Calculated properties

Within DFT-r2SCAN, PdPtCu₄ in Cmcm is found to have a CIE 1976 lightness of 83, a CIE a* of 0.00, a CIELAB b* (+ yellow, − blue) of 5 and a C*ab of 5.
TiIr₂ in C2/m was studied in DFT-r2SCAN, where its CIE 1976 lightness equals 82, its CIE a* equals -1, its CIELAB b* (+ yellow, − blue) equals -2 and its C*ab equals 2.
Within DFT-r2SCAN, Ni₄Zn₅Ga in C2/m is found to have a CIE 1976 lightness of 80, a CIE a* of 1, a CIELAB b* (+ yellow, − blue) of 14 and a C*ab of 14.
LaCrMnC₂ in I4̄m2 was studied in DFT-r2SCAN, where its CIE 1976 lightness equals 75, its CIE a* equals -1, its CIELAB b* (+ yellow, − blue) equals 7 and its C*ab equals 8.